DFT results

| Compound | Space group | Method | Remark | ΔE<sub>mix</sub> vs. Fm-3m Cu and Fm-3m Ru [meV per atom] |
|---|---|---|---|---|
| intermetallic CuRu | P4/mmm | BLYP | doubtful: it includes the strain energy of another functional's geometry | 285.2 |